Computed values

Formula & Case & Theory & q$_{Bader}$(Hf) for one atom 2.7 Å from the defect center [e] & q$_{Bader}$(O) for one atom 3.0 Å from the defect center [e] & O QTAIM charge (single atom, 3.1 Å from the defect centre, lower-valued of 2 site types there) [e] & Bader charge of one O atom 3.1 Å from the defect center (higher value of the 2 types at that distance) [e] & q$_{Bader}$(O) for one atom 3.4 Å from the defect center [e] & q$_{Bader}$(O) for one atom 3.5 Å from the defect center [e] \\
\hline
m-HfO$_{2}$ & Cu$_{\mathrm{i}}$-Sn$_{\mathrm{Hf}}$, charge +3 & r²SCAN & 2.67 & -1.16 & -1.36 & -1.28 & -1.36 & -1.34 \\